Calculated properties

At the r2SCAN+rVV10 level, polar orthorhombic (Pca21) Hf0.75Zr0.25O2 with Ge on 6.25% of the cation sites (stress-free, one quasi-random Hf23Zr7Ge2O64 cell, lowest unconstrained path found for polarization reversal in 32 formula units) shows a volume per cation site (at the transition state) of 33.42 Å³ and a calculated band gap (at the transition state) of 4.66 eV.

According to LAK on r2SCAN geometries, Si3Ge:Tl (P-4m2, [Tl] = 3.8×10²⁰ cm⁻³, 3.12% of Ge sites) (ordered alloy, periodically repeated neutral dopants, lattice constants fixed at the undoped r2SCAN values, no SOC) (remark: not checked against measurements) has a Fermi level below the valence band edge (undoped host with as many holes in jellium) of 0.182 eV.

At the rev-vdW-DF2 on r2SCAN+rVV10 geometries level, one Br atom on free-standing monolayer h-BN with a four-atom hole (one N and its three neighbours) (remark: barely checked against measurements; bonds of the sheet break open) shows an energy relative to ½ Br2 (at its deepest site) of -0.99 eV and an energy relative to an adatom on the pristine sheet (at its deepest site) of -1.64 eV.

According to r2SCAN meta-GGA, interstitially incorporated Li in amorphous MoN (largest-void insertion with ionic relaxation, mean of the per-site values) (remark: this method missed its lab check; a learned potential made the glass; the glass settled further at some sites; single hops understate the barrier to diffusion) has a barrier of the easiest single hop of 1.02 eV and a solution energy at the easiest hop's saddle (against bulk Li) of 0.09 eV.